## Ca5P3F (P63/mcm)
r²SCAN results
E above hull: 0.0 meV/atom
cohesive energy: 4.21 eV atom⁻¹
crystal density: 2.71 g/cm^3